Calculated properties

PBEsol on r²SCAN+rVV10 geometries gives a shorted capacitor of polar (Pca21) Hf0.5Zr0.5O2 (001) between Mo(110) electrodes (8 cation planes thick, ordered alloy, bcc Mo strained to fit the film, abrupt single-domain model, polarization counted from cubic fluorite, with Ta in place of all the outermost cations and 1/2 O added for each outermost cation at its top interface, polarized toward the top interface) (remark: not checked against measurements) an electron barrier shift ΔΦe at the upper interface (nonstoichiometric minus stoichiometric) of -0.12 eV.